First-principles data

monoclinic IGZO (P2/m), zinc divacancy, chemically ordered cations, lowest-energy relaxed structure in each charge state | hybrid DFT (HSE06) (remark: the supercell may bias an open shell's anisotropy; not checked against measurements) | change in formation energy at a hydrostatic volume change of -1.5% (charge -1, Fermi level at the valence band top): -20 meV | change in formation energy at a hydrostatic volume change of +1.5% (charge -1, Fermi level at the valence band top): -25 meV | change in formation energy at -2% biaxial strain in the (001) plane (charge -1, Fermi level at the valence band top): 330 meV | change in formation energy at +2% biaxial strain in the (001) plane (charge -1, Fermi level at the valence band top): -447 meV | change in formation energy at -1% strain under uniaxial stress along [100] (charge -1, Fermi level at the valence band top): 59 meV | change in formation energy at +1% strain under uniaxial stress along [100] (charge -1, Fermi level at the valence band top): -70 meV
Si3Ge (P-4m2) containing 1.5×10²¹ Bi atoms/cm³ in place of 4.17% of the Si atoms, ordered alloy, periodic array of neutral dopants, site beside 2 Si and 2 Ge, at the undoped r2SCAN lattice, site symmetry mm2, no spin-orbit coupling | LAK on r2SCAN geometries (remark: not checked against measurements; another form is close in energy, and other methods may prefer it) | number of free electrons per dopant: 1
amorphous InGaZnO_x (In/Ga/Zn molar ratio 2/1/1), Zn atom (bonded to 5 O; 2.48 Å from the defect) at interstitial H (charge -1; as a hydroxyl; nearest metals Zn at 2.5 Å, Zn at 2.6 Å, Ga at 2.7 Å, In at 2.8 Å and Ga at 3.0 Å) | LAK on r2SCAN geometries (remark: such values missed their lab check; a learned potential made the glass; the structure isn't a minimum in HSE06; metals trap two of the electrons, and in HSE06 such forms are almost never as stable as charge +1; includes a lasting rearrangement of the glass) | quadrupole coupling C_Q of ⁶⁷Zn: -25.4 MHz
non-crystalline HfO2 with 6.7 surface OH groups per square nanometer, dimethylbis(methylcyclopentadienyl)hafnium adsorbed on a full inhibitor layer of acetic acid (bound by AcOH + OH* → C2H3O2* + H2O; 6.7 per nm²), A = 1.19 nm² per cell | transition-state theory on r2SCAN+rVV10 (remark: not checked against measurements; one patch of a glass that a learned potential made; with estimated vibrations) | Arrhenius activation energy of molecular desorption (250 °C): 0.73 eV | log10 of the prefactor of molecular desorption in s⁻¹ (250 °C): 18.4 | log10 of the rate constant of molecular desorption in s⁻¹ (150 °C): 9.7 | log10 of the rate constant of molecular desorption in s⁻¹ (250 °C): 11.4 | log10 of the rate constant of molecular desorption in s⁻¹ (350 °C): 12.5
clean TiN(100), reaction [C6H13S]* + MoO2Cl2 → Cl* + [C6H13S]MoO2Cl at a full inhibitor layer of hexanethiol (bound by HexSH → C6H13S* + ½ H2; 5.6 per nm²), less one molecule per cell,, A = 1.78 nm² per cell | r2SCAN+rVV10 (remark: not checked against measurements) | reaction energy (from the separated reactants to the separated products): 0.22 eV
otherwise H-passivated Si(110) surface, reaction Si2H6(g) → Si2H5* + H* (dissociative adsorption) at two bonded surface atoms (bare Ge and bare Ge), A = 1.25 nm² per surface cell | r2SCAN+rVV10 | Si-Ge distance at the transition state (a bond that the reaction forms): 2.85 Å | H-Ge distance at the transition state (a bond that the reaction forms): 1.64 Å | Si-H distance at the transition state (a bond that the reaction breaks): 1.81 Å | lower bound on the transition state's imaginary frequency: 210 cm-1
CoH(PF3)(ads) → Co(PF3)(ads) + H(ads) on CoAl(110) with mixed Al/Co termination | r2SCAN+rVV10//rev-vdW-DF2 (remark: the same calculation in rev-vdW-DF2 missed its lab check; a ligand is bound by another atom than usual; the energy of spin polarization is rev-vdW-DF2's; the program warned about an electronic state; may be too high, as its change with spin is borrowed; the slab's lower magnetic state isn't used) | activation barrier from the adsorbed reactant: 0.27 eV
the gas-phase dissociative ionization e⁻ + CoF(CO)3 → CoF(CO)2⁺ + CO + 2 e⁻ | r2SCAN-D4//ωB97X-D3(BJ) (remark: not checked against measurements; a ground state's spin is unsure) | thermochemical threshold energy at 0 K: 10.23 eV
monoclinic ZrO2 (P21/c), Nb on Zr's site next to interstitial H, charge -1, C1 symmetry, local vibrational mode: the 3rd highest of 3 | HSE06 at r2SCAN's lattice | harmonic wavenumber: 957 cm-1
[VO(OH)3] in water, tetrahedral coordination, spin singlet | ωB97M-V/SMD//B3LYP-D4 with no outer waters | HOMO energy: -11.411 eV | LUMO energy (may be a diffuse state): -0.117 eV | continuum solvation energy: -60.7 kJ/mol | dipole moment: 2.32 D
gaseous GaCl3(thf)⁺, doublet, cation of: trichloro(tetrahydrofuran)gallium | ωB97X-D3(BJ) | highest Hirshfeld spin population on one Cl atom: 0.50 | Hirshfeld spin population on the tetrahydrofuran ligand: 0.00
OH-terminated SiO2(101) (α-cristobalite, single silanols, 4.9 OH nm⁻²), etch step (*O)2(*S)SiF + H2O(g) → (*O)2SiF(OH) + *SH (H2O breaking the Si-S back bond; S in place of one of the site's O neighbours), simulation cell of 1.63 nm² | HSE06-D3(BJ)//r2SCAN+rVV10 | computed gap of the thin slab with its surface states (before the step): 6.44 eV | highest occupied level of the slab (before the step, relative to vacuum): -7.87 eV | lowest unoccupied level of the slab (before the step, relative to vacuum): -1.43 eV | computed gap of the thin slab with its surface states (at the transition state): 6.80 eV | computed gap of the thin slab with its surface states (with the products adsorbed): 6.22 eV